* (101)-oriented alpha-cristobalite SiO2 with 4.9 Q3 Si-OH surface sites per nm², band of the O-H stretch of weakly hydrogen-bonded OH bonded to Si (one mode per cell) at the reacting site before the step O-SiMe3* + MgCp2 → O-Mg(C5H5)* + Si(C5H5)Me3 (earlier: SiMe3(NMe2) binds at O-H and loses NMe2 as HNMe2), in-plane cell area of 1.6 nm²: r2SCAN+rVV10 (remark: not checked against measurements) IR intensity per cell with the field normal to the surface 1.7 km/mol